Computed values

| formula | space group | system | theory | remark | result |
|---|---|---|---|---|---|
| bare tetragonal SrTiO3(001), TiO2-ended | - | ordered monolayer of the carboxylic acid C5H10O2 (R-COOH → RCOO* + H*, R = butyl, H* on a surface anion) | BEEF-vdW on rev-vdW-DF2 geometries | not checked against measurements; a small difference, which magnifies errors | differential reaction energy per molecule from 3.30 to 4.95 molecules/nm² (negative = favorable) -0.6 eV |
| fluorinated m-HfO2 (001) slab, 7.6 bridging F/nm², then 0.9/nm² O each exchanged for 2 F | - | recoil ejection of HfF4 from the surface, HfF4 (bridging ligands included) given a 12.74 eV kick normal to and out of the surface, 3 Hf-O and 3 F-Hf bonds to the surface, Hf lying 1.70 Å below the top atom, 1.06 nm² lateral cell, 0 K, one MD run | r²SCAN molecular dynamics | may be off, as the trajectory didn't conserve energy well | net spin moment inside the atomic spheres of the HfF4 at 16.79 fs 0.00 μB; net spin moment inside the atomic spheres of the HfF4 at 37.59 fs 0.00 μB; net spin moment inside the atomic spheres of the HfF4 at 58.58 fs 0.00 μB; net spin moment inside the atomic spheres of the HfF4 at 85.58 fs 0.00 μB; net spin moment inside the atomic spheres of the HfF4 at 117.35 fs 0.00 μB; net spin moment inside the atomic spheres of the HfF4 at 154.68 fs 0.00 μB |
| SiHCl3* dissociation into SiHCl2* and Cl* on Si-terminated NbSi2(10-12) with 16.9 preadsorbed Nb atoms per nm² | - | 1.53 nm² surface supercell | harmonic transition-state theory on RPBE//rev-vdW-DF2 | the surface itself rearranges; counts from the reactant's rearranged layer; the layer is metastable; the path may rise further; only an estimate, as no saddle converged; may be too fast, as any rise to the separated fragments isn't counted; a reactant or product has no intact minimum | log10 of the reaction probability per incident gas molecule at 300 °C -6.1 |
| sandwich of non-crystalline SiO2 between TiN(001) slabs (oxygen content raised by 1.7 atoms per nm²) | - | Ti atom (bonded to 5 N at 2.05 to 2.19 Å and 1 O at 2.17 Å; bonded to the added O; 4.2 Å into the electrode from the electrode's outer plane) at O on N's site (4.2 Å into the electrode from the electrode's outer plane) in a stack | r²SCAN | one small model of the interface | ground-state atoms-in-molecules (AIM) charge on Ti 1.79 e |
| clean (0001) surface of cobalt | - | surface Co atom (bonded to 9 Co, and to I of the adsorbate; level with the adsorbate-free surface's top heavy atom; one of 3 alike) beside reacted HI (split into I (on Co) and H (on Co)), adsorption density 1.19 nm⁻² | r²SCAN ΔSCF on r²SCAN+rVV10 geometries | its lab check passed, but had no case like this; other products may be lower; about the mean of a spin-split line | Co 2p3/2 binding energy shift relative to the substrate peak -0.15 eV; initial-state contribution to the Co 2p3/2 core-level shift relative to the substrate peak -0.19 eV; core-hole screening contribution to the Co 2p3/2 BE shift relative to the substrate signal 0.04 eV |
| pristine InAs(110) | - | N atom (in H3N2; bonded to 2 H and N, and to In of the surface) of the adsorbed product of the step N2H4 → NHNH2* + H* (N2H4 dissociates at a bond to H), adsorption density 0.64 nm⁻² | r²SCAN ΔSCF on r²SCAN+rVV10 geometries | not checked against measurements; the product may have lower forms | N 1s binding energy shift relative to N bonded to 2 H and N in gas-phase N2H4 -1.18 eV; initial-state N 1s binding energy shift with respect to N bound to 2 H and another N in gaseous N2H4 1.95 eV; core-hole screening contribution to the N 1s binding energy shift with respect to N bound to 2 H and another N in gaseous N2H4 -3.13 eV |
| amorphous indium zinc oxide with an atomic In:Zn ratio of 2:1 | - | O atom (bonded to 2 In and 2 Zn; 3.91 Å from the defect) at interstitial H (charge +1; as a hydroxyl; nearest metals Zn at 2.4 Å, In at 2.6 Å, In at 2.8 Å, In at 2.9 Å and In at 3.0 Å) | r²SCAN | not checked against measurements; a learned potential made the glass; the structure isn't a minimum in HSE06; without the cell's charged background, about 0.2 eV higher per unit of positive charge; with the core hole its sign may differ | O 1s BE shift (initial state only) vs. mean O BE of the defect-free film 0.55 eV; initial-state O 1s core-level binding energy shift relative to the same atom in the defect-free structure 0.00 eV |
| amorphous Ga-Zn oxide (Ga:Zn = 1:5) | - | Zn atom (bonded to 4 O; 2.55 Å from the defect) at interstitial H (charge +1; as a hydroxyl; nearest metals Zn at 2.5 Å, Zn at 2.5 Å, Zn at 2.6 Å, Zn at 2.8 Å and Zn at 2.9 Å) | r²SCAN | such values missed their lab check; a learned potential made the glass; includes a lasting rearrangement of the glass | QCC C_Q for Zn-67 26.7 MHz; electric-field-gradient (EFG) asymmetry η 0.22 |
| monoclinic zirconia | P21/c, no. 14 | Al–C complex (Al_Zr–C_O), energetically preferred configuration in each charge state | r²SCAN | the supercell may bias an open shell's anisotropy; not checked against measurements | dE_f/dε_∥ ((001) biaxial strain, tension positive, charge state +2, E_F = E_VBM) -71 meV/%; ∂E_form/∂ε for [100] uniaxial loading with free lateral relaxation, tensile strain positive, charge +2, Fermi energy at the VBM -33 meV/% |
| amorphous InGaZnO4 generated with a cooling rate of 3 K/ps | - | In atom (bonded to 5 O at 2.05 to 2.36 Å), quenched sample no. 6, free of defects | HSE06 on r²SCAN geometries | such values missed their lab check, which had only other elements; a learned potential made the glass | ¹¹⁵In C_Q 210 MHz |
| decomposition of surface-bound Ir(CH2CHCH2) to surface-bound Ir(CH2CHCH) and hydrogen adatom on Ir(100) | - | - | RPBE//rev-vdW-DF2 | - | activation energy from the adsorbed reactant 0.32 eV |
| bare Ag(111) | - | ordered monolayer of the thiol C11H22S (R-SH → RS* + ½ H2, R = undec-10-enyl), 5.56 molecules per nm², 2 per cell | r²SCAN+rVV10 on rev-vdW-DF2 geometries | not checked against measurements; without the metal adatoms that real thiolates bind | per-molecule reaction energy ΔE_r (from the uncoated surface and gaseous reactant, ΔE_r < 0 favorable) -1.60 eV |
| initially clean, unterminated 4H-SiC(11-20) after adsorbing 18.6 nm⁻² of H | - | surface unit cell of 1.07 nm² | RPBE//r²SCAN+rVV10 | a rebuilt layer, which a real surface needn't reach; r2SCAN+rVV10 missed its lab check on level shifts | ΔV_vac relative to the unmodified surface, referenced to the bulk-like potential in the slab interior -0.77 eV |
| hydroxylated α-Al2O3(0001), with 15.3 bridging OH per nm² | - | C atom (in C9H24N3Zr; bonded to 2 H, N and C; one of 3 alike) of the adsorbed product of the step O-H* + Zr(NEtMe)4 → O-Zr(NEtMe)3* + HNEtMe, coverage 0.73 per nm² | HSE06 ΔSCF on r²SCAN+rVV10 geometries | not checked against measurements; the product may have lower forms | core-level C 1s binding-energy shift relative to C bonded to 2 H, N and C in gaseous Zr(NEtMe)4 -1.46 eV |
| cubic gallium arsenide | - | Si–vacancy complex (Si_As–V_As), charge -1, spin 1/2, about C1 symmetry, nucleus: As with 4 Ga at 2.45 to 2.49 Å, 2.49 Å from the atom with the most spin | PBEsol on HSE06 geometries | this charge is never the stable one | quadrupole coupling constant e²qQ/h of ⁷⁵As 25.9 MHz; Voronoi spin population of the atom 0.055 electrons |
| Hf0.5Zr0.5O2:Ba (Pca2₁, 3.12% cation-site substitution, 1.56% of O sites vacant for charge balance) | - | in-plane lattice fixed to the polar phase's (001) plane at -1% biaxial strain, most stable orientation of this phase, one Zr16Hf15BaO63 special quasirandom structure | r²SCAN+rVV10 | not checked against measurements | total energy relative to the ferroelectric orthorhombic (Pca2_1) film 0.0 meV per formula unit |